Computed values

According to optB88-vdW, Sc-site La (14-fold site) in Sc$_{3}$VRu$_{4}$ [P4/mmm, no. 123] (sublattice concentration 1/12) has a density of states within about 0.4 eV of the Fermi level of 0.595 states/eV per atom.
According to DFT (PBEsol), orthorhombic gadolinium nickelate has a density of states within about 0.4 eV of the Fermi level of 0.334 states/eV per atom, a spin polarisation near the Fermi level of -7.81 % and a largest spin moment on one atom of 6.856 μB.
According to DFT (r2SCAN), Pt-site Cr in A15 Nb$_{3}$Pt (sublattice concentration 1/8) has a density of states within about 0.4 eV of the Fermi level of 0.928 states/eV per atom.
At the DFT (PBEsol) level, Nb-site Mg in A15 triniobium germanide (16.7% Mg doping) shows a density of states within about 0.4 eV of the Fermi level of 0.708 states/eV per atom.
According to DFT (PBEsol), Au substituting for Ag (next to 5 Ag and 7 Pt) in Pt7Ag5 [P2/m] (1 in 10) has a density of states within about 0.4 eV of the Fermi level of 0.861 states/eV per atom.
According to MVS, a neutral Zr-on-In antisite in ZrTiPdIn [P4mm] (32-atom cell) has a density of states within about 0.4 eV of the Fermi level of 1.027 states/eV per atom.
According to r²SCAN+D3(BJ), a neutral Pt vacancy (next to 2 Ag and 8 Pt) in Pt8Ag [I4/mmm] (27-atom cell) has a density of states within about 0.4 eV of the Fermi level of 0.990 states/eV per atom.
At the DFT (PBEsol) level, P-site Cl (next to 4 Hf and 2 Sc) in Sc$_{3}$Hf$_{5}$P$_{8}$ [R$\bar{3}$m, no. 166] (12.5% Cl doping) shows a density of states within about 0.4 eV of the Fermi level of 0.339 states/eV per atom.
According to revTPSS, neutral C on the S site (next to 6 Ti) in ZrTi$_{3}$C$_{2}$S$_{2}$ [P3m1, no. 156] (simulation box of 32 atoms) has a density of states within about 0.4 eV of the Fermi level of 0.315 states/eV per atom.
At the DFT (PBEsol) level, tetragonal Ru2PrGe2 [#139] shows a density of states within about 0.4 eV of the Fermi level of 1.472 states/eV per atom, a spin polarisation near the Fermi level of 64.31 % and a largest spin moment on one atom of 2.042 μB.
According to r²SCAN+D3(BJ), Ti-site Au in 1T-titanium(IV) selenide [P$\bar{3}$m1, no. 164] (sublattice concentration 1/9) has a density of states within about 0.4 eV of the Fermi level of 0.362 states/eV per atom.
At the DFT (r2SCAN) level, WAu$_{5}$ZnPd [Fmm2, no. 42] shows a density of states within about 0.4 eV of the Fermi level of 0.557 states/eV per atom.